Crystal, Symmetry, Case, Functional, Remark, Energy of substitution [eV]
Hf3ZrBi2As2, P3m1, "Pb substituting for As (next to 6 Hf), 1 in 8", r2SCAN+SOC, doubtful: it includes the strain energy of another functional's geometry, 2.7